Formula; System; Functional; Remark; Segregation energy from the film's middle (negative if favorable) [eV per Al]
a free-standing (001) film of 6 cation layers cut from polar orthorhombic (Pca21) ZrO2; polar axis c, 1×2 cell, with 2 × (OH⁻ added on the positive face and H⁺ added on the negative face), doped with 2 Al for Zr and 1 O vacancy per 53 Å² cell, dopants in the outermost cation layer at the polarization's negative face; PBEsol on r2SCAN+rVV10 geometries; "the same calculation in r2SCAN+rVV10 missed its lab check; includes a lasting rearrangement of the host; the doped film is only metastable with the dopants in the middle"; -0.874